Calculated properties

Q: What does rev-vdW-DF2//r2SCAN+rVV10 give for the etch step (*O)2Si(OH)2 + H3PO4(g) → (*O)Si(OH)2(OPO(OH)2) + *OH (H3PO4 breaking the Si-O back bond; once the site has reacted with 1 H2O) on hydroxylated α-cristobalite SiO2(101) surface with a single-silanol density of 4.9 OH/nm² (1.63 nm² supercell) (remark: r2SCAN+rVV10 missed its lab check on barriers; a higher saddle may lie on the way; the saddle may be that of another motion)?
A: The barrier height measured from the adsorbed state is 1.29 eV, the transition state energy with respect to the separated reactants is -0.15 eV and the Eb,rev is 0.60 eV.

Q: What does r2SCAN + transition-state theory give for V_O–H complex with a single H in low-density a-InGaZnO4 (density 5.24 g/cm³) (per-site values, averaged) (remark: a learned potential made the glass; not checked against measurements)?
A: The log10 of the jump rate in Hz at 100 °C, lowest-barrier H hop between metal neighbours, charge state +1 is -4.0, the log10 of the jump rate in Hz at 250 °C, lowest-barrier H hop between metal neighbours, charge state +1 is 1.0 and the log10 of the jump rate in Hz at 400 °C, lowest-barrier H hop between metal neighbours, charge state +1 is 3.7.

Q: What does PBE0-D3(BJ) give for gaseous WO2Et2?
A: The r(W-O) between the central atom and the ligand is 1.698 Å, the r(W-C) between the central atom and the ligand is 2.105 Å, the IAO charge on the central W is 1.73 e and the Bader partial charge on the W centre is 2.56 e.

Q: What does rev-vdW-DF2 give for SiH3SiH adsorbed on Si-terminated ZrSi2(021) (axes c < a < b) (remark: this method missed its lab check; a bond is so stretched that an adsorbate may be little more than its pieces)?
A: The ΔE_form (ref. SiH4(g) and H2(g)) is -1.23 eV.

Task: estimate the r2SCAN + T-matrix result for Mo on B's site in zinc-blende BP (space group F-43m) (charge -1) (remark: not checked against measurements).
Answer: frequency of resonant phonon scattering 4.0 THz

Q: What does harmonic transition-state theory on RPBE//rev-vdW-DF2 give for scission of CH3N(CH2)CH2CH(CH3)O* into CH3CH(O)CH2N(CH2)CH2* and H* on the (100) face of the δ phase of Ni2Si terminated by Ni (axes b < a < c)?
A: The lg(k_fwd/s⁻¹) at 200 °C is 6.8, the lg(k_fwd/s⁻¹) at 300 °C is 7.9, the lg(k_fwd/s⁻¹) at 400 °C is 8.7 and the lg(k_rev/s⁻¹) at 300 °C, site-normalised, unit coverages is 7.9.

Task: estimate the r²SCAN result for Sc on Hf's site next to interstitial H in monoclinic HfO2 (space group P21/c) (charge 0, C1 symmetry, local vibrational mode: the 3rd highest of 3, a bend or wag of H across its bond to O) (remark: may lie within the host's longitudinal optical band).
Answer: ν_harm 858 cm^-1 and ¹⁸O-labelled mode wavenumber in the harmonic approximation (label replacing one ¹⁶O at 0.98 Å from the H of the defect) 855 cm^-1

Q: What does r2SCAN+rVV10 give for the reaction MoO2Cl2 → MoO2Cl* + Cl* at a full inhibitor layer of hexafluoroacetylacetone (enol) (bound by Hhfac → C5HO2F6* + ½ H2; 2.8 per nm²) on clean (100) surface of TiN (surface cell area 1.78 nm²) (remark: an unconfirmed saddle)?
A: The d(Mo–Cl) of the reacting pair at the TS is 4.14 Å and the d(Cl–Ti) of the reacting pair at the TS is 2.29 Å.

Task: estimate the HISS result for the V_O-2H complex in a-InZnO with In:Zn = 1:5 (remark: a learned potential made the glass; not checked against measurements; in r2SCAN it would probably ionise first at some sites; a larger cell would probably lower r2SCAN's barrier at most sites).
Answer: site-to-site standard deviation of the minimum single-hop activation energy for 2 M–H → H2 (q = 0) 0.28 eV

Task: estimate the harmonic transition-state theory on optB88-vdW//rev-vdW-DF2 result for BHF2* → BHF* + F* on Mo(321) (remark: the same calculation in rev-vdW-DF2 missed its lab check on barriers).
Answer: lg(k_fwd/s⁻¹) at 200 °C 11.4, lg(k_fwd/s⁻¹) at 300 °C 11.6, lg(k_fwd/s⁻¹) at 400 °C 11.8, lg(k_rev/s⁻¹) at 300 °C, site-normalised, unit coverages 3.3 and common logarithm of the reaction probability per molecule striking the surface from the gas at 300 °C 0.0

Task: estimate the RPBE on rescaled rev-vdW-DF2 geometries result for one As atom replacing one Si atom 4.2 Å under the Si-terminated (10-12) face of TaSi2 (remark: the same calculation in rev-vdW-DF2 missed its lab check on pure metals).
Answer: substitutional impurity formation energy (μ_As set by gaseous AsH3 minus 3/2 H2, μ_Si by bulk solid Si) 0.20 eV

Task: estimate the HSE06 ΔSCF on r2SCAN geometries result for a Zn atom (neighbours O at 1.85, 1.90 and 1.95 Å; nearest metal Zn at 3.03 Å; 2.69 Å from the defect) at an O vacancy (charge +2; the missing O was bonded to 2 In, 1 Ga and 1 Zn; nearest metals Ga at 2.1 Å, In at 2.4 Å, In at 2.5 Å, Zn at 2.7 Å and In at 3.0 Å) in amorphous In-Ga-Zn oxide (In:Ga:Zn = 4:2:3) (remark: not checked against measurements; a learned potential made the glass; without the cell's charged background, about 0.2 eV higher per unit of positive charge).
Answer: XPS chemical shift ΔEb of the Zn 2p level relative to its mean in the defect-free film 0.52 eV

Task: estimate the PBEsol result for C on Si's site in zinc-blende GeSi (space group F-43m) (ordered model, neutral).
Answer: d(C–Ge) for the 4 closest Ge atoms 2.11 Å and C–Ge stretching force constant for the 4 nearest Ge neighbors 5.1 eV/Å²

Task: estimate the PBEsol + defect scattering theory result for a Se substitutional (Se_W) in W (space group Im-3m) (remark: spin-orbit coupling would change it).
Answer: residual resistivity per atomic percent in the dilute limit 9.02 μΩ cm per at.%

Q: What does PBEsol + transition-state theory with r2SCAN vibrations give for V_Ni at the Si-terminated (101) surface of MnP-type NiSi (top atoms rearranged into the most stable geometry found in the bulk-terminated surface cell) (remark: the same calculation in r2SCAN missed its lab check on pure metals' adatoms; a lower path may exist; may depend on the cell's size; this form of the face wouldn't be stable in equilibrium)?
A: The log10 of the defect diffusion coefficient along [010] in cm²/s at 300 °C is -16.6.

Task: estimate the PBE0-D3(BJ) result for the gas-phase reaction GeF3(OH) → GeF3 + OH.
Answer: length of the Ge-O bond to the dissociating ligand before dissociation 1.723 Å, total bond order to the leaving ligand (Wiberg-Mayer analysis) 0.87, relaxed force constant of the breaking bond 477 N/m, total Bader charge of the departing ligand in the reactant complex -0.58 e and De to unrelaxed fragments 430 kJ mol⁻¹